Calculated properties

compound & space group & case & method & remark & result \\
\hline
Ni6ZnAl8 & R-3 & neutral Ni-on-Al antisite (6-fold site), 60-atom cell & PBEsol & - & near-Fermi-level density of states (DOS, window half-width ≈ 0.4 eV) 0.401 states/eV per atom \\
Cu6MoO8 & Pm-3 & point defect Mo_Cu^0, 30-site supercell & r2SCAN & doubtful: the cells may be in different spin or electronic states, so their differences needn't come from the stated change & near-Fermi-level density of states (DOS, window half-width ≈ 0.4 eV) 0.217 states/eV per atom; degree of spin polarisation around EF -38.36 %; cell spin magnetic moment 8.93 μ_B \\
Sr2Rh4BiSb3 & C222 & - & r2SCAN & - & near-Fermi-level density of states (DOS, window half-width ≈ 0.4 eV) 0.645 states/eV per atom \\
Sr2AuGa4Ge3 & P-4m2 & point defect Sr_i^0, 40-site supercell & vdW-DF2 & - & near-Fermi-level density of states (DOS, window half-width ≈ 0.4 eV) 0.331 states/eV per atom \\
BaNiSn & P2_13 & - & MGGAC & - & near-Fermi-level density of states (DOS, window half-width ≈ 0.4 eV) 0.413 states/eV per atom \\
Sc8N5 & R-3m & point defect Sc_i^0, 52-site supercell & PBEsol & - & near-Fermi-level density of states (DOS, window half-width ≈ 0.4 eV) 0.427 states/eV per atom \\
VRh6Al & P4/mmm & - & rMS-RPBEl & - & near-Fermi-level density of states (DOS, window half-width ≈ 0.4 eV) 0.778 states/eV per atom \\
Pd3In2S2 & R-3m & point defect N_S, 1/8 substitution & SG4 & - & near-Fermi-level density of states (DOS, window half-width ≈ 0.4 eV) 0.410 states/eV per atom \\
In2SnGeTe4 & P2/m & Bi substituting for Te (next to 2 Ge, 3 In and 1 Sn), 4.17% Bi & rev-vdW-DF2 & - & near-Fermi-level density of states (DOS, window half-width ≈ 0.4 eV) 0.431 states/eV per atom \\
Zr5Sn3 & P6_3/mcm & point defect Sb_Sn, 1/12 substitution & HISS & - & near-Fermi-level density of states (DOS, window half-width ≈ 0.4 eV) 0.438 states/eV per atom \\
Ca2RuIr3Si4 & P-4m2 & point defect Fe_Ru, 1/4 substitution & r2SCAN & - & near-Fermi-level density of states (DOS, window half-width ≈ 0.4 eV) 0.450 states/eV per atom \\
Ca2Ir5B4 & Fmmm & point defect V_Ir^0 (site 3 of 3), 44-site supercell & HISS & - & near-Fermi-level density of states (DOS, window half-width ≈ 0.4 eV) 0.227 states/eV per atom \\